DFT results

MgZn3S3Te (R3m, no. 160) by PET-OMat-S (machine-learned potential) (remark: without LO-TO splitting) -> highest phonon wavenumber at q = 0 (without LO–TO splitting) 373 cm-1
C14H24Si2 (C2/m, no. 12) by rVV10 -> formation energy -0.17 eV/atom
ordered Cd0.5Zn0.5Se (P3m1, no. 156), biaxially strained by -2.4% in the (0001) plane by DFT-PBEsol -> ε⊥ (normal to the (0001) plane) 1.804 %
CuPt-ordered In0.5Ga0.5Sb (R3m, no. 160) by DFT-PBEsol -> V/N 31.6 Å^3/atom
Y4CuAuZn2 (Pmm2, no. 25) by vdW-DF-C09 -> formation energy -0.47 eV/atom
Ba2LaTaO6 (R-3, no. 148), biaxially strained by -1% in the (11-20) plane by DFT (r2SCAN) (remark: doubtful: the cells may differ in a second way, such as a distortion that only some of them made, so their differences needn't come from the stated change) -> CBM effective mass 0.77 m0
BaZnCdGa2 (Imm2, no. 44), in the unit cell of BaZnInGa2 by HSE12s -> theoretical bandgap 0.00 eV
Ge2Sn2S5Se3 (P3m1, no. 156), at 2 GPa by SCAN+rVV10 -> theoretical lowest direct band-gap energy E_dir 0.846 eV
Cu2NiSn (P4/mmm, no. 123), -4.5% uniaxial deformation along [110] by DFT-PBEsol (remark: without LO-TO splitting) -> highest phonon wavenumber at q = 0 (without LO–TO splitting) 273 cm-1
Sc2NiAg (P4/mmm, no. 123) by PBEsol+SOC -> mean density of states in a window of roughly ±0.2 eV centred on EF 0.740 states/eV per atom
Mn5Zn (Cmmm, no. 65) by DFT (LDA) (remark: doubtful: it includes the strain energy of another functional's geometry) -> formation energy 0.06 eV/atom
TaRh3Co3Al (Amm2, no. 38), [001], [010] shear strain component = +2.25% by DFT (r2SCAN) -> average nearest-neighbor distance ⟨dNN⟩ 2.547 Å, shortest Al nearest-neighbour distance 2.542 Å, first-shell Al bond distance (max.) 2.768 Å